DFT-r2SCAN predicts that tetragonal Sc4Ru3Rh (I4/mmm, tetragonal) has a σ_abs/V for a small spherical nanoparticle in water at λ = 400–700 nm of 15 μm²/μm³ and a σ_abs/V for a small spherical nanoparticle in water at λ = 700–1350 nm of 9.8 μm²/μm³.

DFT-r2SCAN predicts that rhombohedral Ba2Pd3Au (R-3m, rhombohedral) has a σ_abs/V for a small spherical nanoparticle in water at λ = 400–700 nm of 16 μm²/μm³ and a σ_abs/V for a small spherical nanoparticle in water at λ = 700–1350 nm of 6.0 μm²/μm³.

DFT-r2SCAN gives rhombohedral Ti2RhC (R-3m, rhombohedral) a σ_abs/V for a small spherical nanoparticle in water at λ = 400–700 nm of 11 μm²/μm³ and a σ_abs/V for a small spherical nanoparticle in water at λ = 700–1350 nm of 5.5 μm²/μm³.

r2SCAN+rVV10 gives tetragonal Sr2Pd3PtBi4 (P-4m2, tetragonal) a σ_abs/V for a small spherical nanoparticle in water at λ = 400–700 nm of 26 μm²/μm³ and a σ_abs/V for a small spherical nanoparticle in water at λ = 700–1350 nm of 6.4 μm²/μm³.

r2SCAN+rVV10 predicts that Pa2InSb3 (P-4m2) has a σ_abs/V for a small spherical nanoparticle in water at λ = 400–700 nm of 15 μm²/μm³ and a σ_abs/V for a small spherical nanoparticle in water at λ = 700–1350 nm of 4.6 μm²/μm³.

DFT-r2SCAN gives hexagonal ZrTa6Sn6 (P6/mmm, hexagonal) a σ_abs/V for a small spherical nanoparticle in water at λ = 400–700 nm of 13 μm²/μm³ and a σ_abs/V for a small spherical nanoparticle in water at λ = 700–1350 nm of 4.5 μm²/μm³.

DFT-r2SCAN predicts that monoclinic Mg3Ir4Al7 (C2/m, monoclinic) has a σ_abs/V for a small spherical nanoparticle in water at λ = 400–700 nm of 20 μm²/μm³ and a σ_abs/V for a small spherical nanoparticle in water at λ = 700–1350 nm of 7.2 μm²/μm³.

DFT-r2SCAN gives cubic LaYRhPd (F-43m, cubic) a σ_abs/V for a small spherical nanoparticle in water at λ = 400–700 nm of 19 μm²/μm³ and a σ_abs/V for a small spherical nanoparticle in water at λ = 700–1350 nm of 7.0 μm²/μm³.

r2SCAN+rVV10 gives orthorhombic Ca3Pt2Bi3 (Cmcm, orthorhombic) a σ_abs/V for a small spherical nanoparticle in water at λ = 400–700 nm of 15 μm²/μm³ and a σ_abs/V for a small spherical nanoparticle in water at λ = 700–1350 nm of 6.1 μm²/μm³.

r2SCAN+rVV10 gives monoclinic WSe2 (C2/m, monoclinic) a σ_abs/V for a small spherical nanoparticle in water at λ = 400–700 nm of 6.8 μm²/μm³ and a σ_abs/V for a small spherical nanoparticle in water at λ = 700–1350 nm of 4.8 μm²/μm³.

DFT-r2SCAN predicts that RuAgZn (P4/nmm) has a σ_abs/V for a small spherical nanoparticle in water at λ = 400–700 nm of 11 μm²/μm³ and a σ_abs/V for a small spherical nanoparticle in water at λ = 700–1350 nm of 3.1 μm²/μm³.

r2SCAN+rVV10 gives monoclinic SiSe2F5 (C2/m, monoclinic) a σ_abs/V for a small spherical nanoparticle in water at λ = 400–700 nm of 1.6 μm²/μm³ and a σ_abs/V for a small spherical nanoparticle in water at λ = 700–1350 nm of 6.9 μm²/μm³.

DFT-r2SCAN gives cubic CaCu3Ru4O12 (Im-3, cubic) a σ_abs/V for a small spherical nanoparticle in water at λ = 400–700 nm of 16 μm²/μm³ and a σ_abs/V for a small spherical nanoparticle in water at λ = 700–1350 nm of 14 μm²/μm³.

DFT-r2SCAN predicts that La2Pd3P4 (P-4m2) has a σ_abs/V for a small spherical nanoparticle in water at λ = 400–700 nm of 12 μm²/μm³ and a σ_abs/V for a small spherical nanoparticle in water at λ = 700–1350 nm of 9.4 μm²/μm³.

r2SCAN+rVV10 gives BaLaCl4 (C2/c) a σ_abs/V for a small spherical nanoparticle in water at λ = 400–700 nm of 13 μm²/μm³ and a σ_abs/V for a small spherical nanoparticle in water at λ = 700–1350 nm of 7.4 μm²/μm³.

DFT-r2SCAN gives rhombohedral HfCu8Au3 (R3m, rhombohedral) a σ_abs/V for a small spherical nanoparticle in water at λ = 400–700 nm of 16 μm²/μm³ and a σ_abs/V for a small spherical nanoparticle in water at λ = 700–1350 nm of 4.4 μm²/μm³.